DFT results

| crystal | symmetry | method | remark | magnetization M [μB/atom] |
|---|---|---|---|---|
| CaMgNiH4 | P213 | r²SCAN | - | 0.00 |
| Ag15BiAl16Se24S8 | P1 | r2SCANh | - | 0.00 |
| pyrochlore Cd2Ta2O7 | - | r²SCAN | - | 0.00 |
| stannite Ag2ZnSiS4 | - | r2SCAN+rVV10 | - | 0.00 |
| CuGaAlO3(OH) | Pmn21 | r2SCAN+D4 | - | 0.00 |
| Ag2ZrSiO5 | Pnma | HSEsol | - | 0.00 |
| ordered RuGe0.125Si0.875 | Pm-3m | GGA-PBEsol | - | 0.00 |
| NbO(PO4) | Pca21 | r²SCAN | - | 0.00 |
| La2TiTe4Se | Pnma | r2SCAN+rVV10 | - | 0.00 |
| Pb3W2Te7 | P1 | r2SCAN+rVV10 | - | 0.00 |
| Y2Sc2SnSiO | P4/nmm | r²SCAN | - | 0.00 |
| PbMgTeO6 | P-31c | r2SCAN+rVV10 | - | 0.00 |
| Ti6C5 | P3112 | r²SCAN | - | 0.00 |
| Fe2RhPt2Al | P2/m | r²SCAN | the magnetic order is undecided | 1.28 |
| ScMg17Ge9 | I-4m2 | r²SCAN | - | 0.00 |
| PaO2(OH)·3H2O | P-1 | r2SCAN+rVV10 | - | 0.00 |